First-principles data

We ran ωB97M-V//ωB97X-D3(BJ) on the gas-phase ion-pair formation e⁻ + SOF3 → SOF2⁺ + F⁻ + e⁻ (remark: not checked against measurements) and found that its thermodynamic threshold (T = 0 K) is 9.76 eV.
When dissociative electron attachment to gas-phase WCl<sub>5</sub>(C<sub>2</sub>H<sub>4</sub>) yielding Cl⁻ and WCl<sub>4</sub>(C<sub>2</sub>H<sub>4</sub>) is calculated with r²SCAN-D4//ωB97X-D3(BJ) (remark: not checked against measurements; a ground state's spin is unsure), the thermodynamic threshold (T = 0 K) is -1.00 eV.